{"compound": "Ni5Mn", "space_group": "No. 65", "system": "(010)-oriented surface, 5.2 Å thin film", "method": "HSE06", "remark": "doubtful: it includes the strain energy of another functional's geometry", "surface energy [J/m²]": 2.00}
{"compound": "GaAl4PAs4", "space_group": "Imm2", "system": "(100) surface, 4.0 Å film", "method": "HSE06", "surface energy [J/m²]": 0.65}
{"compound": "Al4PAs3", "space_group": "No. 156", "system": "(11-20)-oriented surface, 4.0 Å thin film", "method": "SCAN+rVV10", "remark": "doubtful: it includes the strain energy of another functional's geometry", "surface energy [J/m²]": 0.78}
{"compound": "SrNi2Ge2", "space_group": "I4/mmm", "system": "(101) surface, 15.3 Å film", "method": "HISS", "remark": "doubtful: it includes the strain energy of another functional's geometry", "surface energy [J/m²]": 0.94}